Computed values

[RPBE//r²SCAN+rVV10] silicon (100)-(2×1) with a single hydrogen on each dimer atom, etch step (*Si)2(*SiH)GeF + HF(g) → (*Si)(*SiH)GeF2 + *SiH (HF breaking the Ge-Si back bond; Ge in place of the reacting Si atom), 1.18 nm² cell (remark: r2SCAN+rVV10 missed its lab check on barriers): activation barrier relative to the adsorbed state = 1.81 eV, ΔETS (relative to the separated reactants) = 1.62 eV, transition-state energy relative to the final state, ETS − EFS = 1.24 eV
[r²SCAN+rVV10] aminated (001) surface of monoclinic HfO2, with 3.8 bridging NH2 and 3.8 bridging OH per nm², etch step *Hf + *OH + HF(g) + NH3(g) → *Hf-F + H2O(g) + NH3(g) (HF turning OH into H2O, with NH3 as the proton's relay), 1.06 nm² cell (remark: the surface is metastable, as it has a lower form): atomic charge of the reacting O atom at the transition state from Bader analysis = -1.32 e, atomic charge of the reacting F atom at the transition state from Bader analysis = -0.79 e, atomic charge of the reacting N atom at the transition state from Bader analysis = -1.14 e
[r²SCAN+rVV10] In4AsP3 [P-43m], interstitial carbon atom, an ordered alloy: shortest C–P bond length, q = +2 = 1.59 Å, shortest C–P bond length, q = +1 = 1.65 Å, shortest C–P bond length, q = 0 = 1.69 Å
[transition-state theory on optB88-vdW//r²SCAN+rVV10] bare NiAl(110), reaction aniline → NHPh* + H* (by N-H scission), 0.92 nm² cell, gas at 10 Pa (remark: r2SCAN+rVV10 missed its lab check on sticking probabilities; assumes that the H is carried off): base-10 logarithm of the per-site net rate in s⁻¹ at 150 °C, assuming no competing reactions = 1.0, base-10 logarithm of the per-site net rate in s⁻¹ at 250 °C, assuming no competing reactions = 0.8, base-10 logarithm of the per-site net rate in s⁻¹ at 350 °C, assuming no competing reactions = 0.6, base-10 logarithm of the per-site net rate in s⁻¹ at 450 °C, assuming no competing reactions = 0.5
[B2GP-PLYP-D3(BJ)//ωB97X-D3(BJ)] gas-phase ion-pair formation e⁻ + InH3(py) → InH3⁻ + pyridine⁺ + e⁻, py: pyridine (remark: not checked against measurements): thermochemical threshold at 0 K = 9.53 eV
[GGA-PBEsol] AlN(10-10) with 1 ML NH2 atop surface Al and 1 ML H atop surface N (one per site), band of the Al-N stretch of NH2 bonded to Al (mixed with the rock of NH2 bonded to Al; motion of the slab's own bonds; the higher in wavenumber of 2 such; one mode per cell) at the reacting site before the step N-H* + MoO2Cl2 → N-MoO2Cl* + HCl, 0.9 nm² cell: bond length averaged over the stretching bonds = 1.843 Å
[r²SCAN+rVV10//rev-vdW-DF2] Al(CH3)Cl adsorbed on Ru(0001) (remark: the same calculation in rev-vdW-DF2 missed its lab check; some starts fell apart, so it may be short-lived): ΔE_form (ref. Al(s), CH4(g), HCl(g), H2(g)) = -2.54 eV
[HSE06 hybrid DFT] missing germanium atom near the interface of pseudomorphic Si0.5Ge0.5 on Si(001), 2.1 Å into the Si0.5Ge0.5 from interface 1, at a site bonded to 2 Ge + 2 Si (remark: one site in one model; this method missed its lab check): vertical charge transition level above the Si0.5Ge0.5 VBM (charge 0 → -1) = 0.45 eV, energy gained by relaxing the defect in charge state -1 from the geometry of charge state 0 = 0.15 eV, vertical charge transition level above the Si0.5Ge0.5 VBM (charge -1 → 0) = 0.16 eV, energy gained by relaxing the defect in charge state 0 from the geometry of charge state -1 = 0.14 eV, mass-weighted displacement ΔQ between charge states 0 and -1 = 2.9 amu^½ Å